Simulation summary

* Zr2AlC MAX phase (P63/mmc), compare: mixture: BEEF-vdW E_f (BEEF-vdW) -0.659 eV atom⁻¹, formation energy uncertainty from the BEEF-vdW ensemble 0.132 eV atom⁻¹, ensemble error estimate for the energy with respect to the mixture of competing phases 43 meV per atom, ensemble probability of stability against decomposition into its competing phases 21 %
* Hg2BeTe3 (Cmc21): AMSET without the carriers' screening of phonons (r2SCAN's bands fitted to HSE06's, with spin-orbit coupling) n-type PF_max at 600 K (AMSET, best axis) 5.9 μW/(cm K²), AMSET n-type conductivity at 600 K for n = 10¹⁹ cm⁻³ 272 S/cm, AMSET-calculated mobility at 600 K for an electron concentration of 10¹⁹ cm⁻³ 170 cm²/Vs
* Na2SnS3 (Cmc2_1, No. 36): derived from AMSET without the carriers' screening of phonons (r2SCAN's bands fitted to HSE06's, with spin-orbit coupling), and from the phonons' Boltzmann equation (r2SCAN) dimensionless figure of merit at 600 K, optimised over electron concentration, with the phonon thermal conductivity scaled from 300 K 0.123
* CrCo6Ga5 (P-3m1): r²SCAN density 8.98 g/cc, E_hull (compound itself excluded from the hull) 13 meV per atom, E_coh per atom 3.98 eV atom⁻¹, N(E_F) 0.33 per eV per atom
* Sr7In3O2 (Cmmm, No. 65): GGA-PBEsol density 4.96 g/cc, E_hull (compound itself excluded from the hull) 0 meV per atom, N(E_F) 0.43 per eV per atom
* Th3N4 (R-3m): HSE06 with spin-orbit coupling E_g,dir − E_g (HSE06+SOC) 0.50 eV, E_g(HSE06) − E_g(HSE06+SOC) 0.11 eV
* cryolite-type Na3CrF6: r2SCAN+U elastic shear modulus 28 GPa, Young's modulus (Y) 72 GPa
* Ca2LaTaO6 (Pc, No. 7): HSE calculated band gap E_g 5.8 eV